First-principles data

[r2SCAN] near-interfacial V_O with a neighboring 2 O → 2 N substitution in the a-SiO₂/a-InGaZnO₄ stack (model 2), 0.5 Å from interface 2 on the amorphous InGaZnO₄ side (remark: one site in one model; a metastable level in HSE06; the glass itself may hold the carrier; involves a charge at which two N have bonded as N2 or its anion; a nearby site is lower; a lower state of another sort isn't counted; the defect moves or rebonds away from this site; includes a wider rearrangement of the stack; an unsure charge correction; the same calculation in HSE06 missed its lab check): +4/+3 CTL referenced to the VBM of amorphous InGaZnO₄ = 0.87 eV, +3/+2 CTL referenced to the VBM of amorphous InGaZnO₄ = 0.69 eV
[TASK] Mg on Ga's site near the interface of amorphous Al2O3 on amorphous InGaZnO4, 0.2 Å into the amorphous InGaZnO4 from interface 2, at a site bonded to 5 O (remark: one site in one model; a metastable level in HSE06; the glass itself may hold the carrier; involves a charge at which the stack's own anions bond to each other; the same calculation in HSE06 missed its lab check): +1/0 CTL referenced to the VBM of amorphous InGaZnO₄ = 0.57 eV
[HISS] O_i near the a-HfO₂/a-InGaZnO₄ interface, site in a-InGaZnO₄ at 4.5 Å from interface no. 2, bound to 2 O in the +2 state and to 1 In plus 2 Zn in the -2 state (remark: one site in one model; a metastable level in HSE06; the defect moves or rebonds away from this site; not converged with the cell's size; its depth differs with its charge; the same calculation in HSE06 missed its lab check): -1/-2 CTL referenced to the VBM of amorphous InGaZnO₄ = 2.23 eV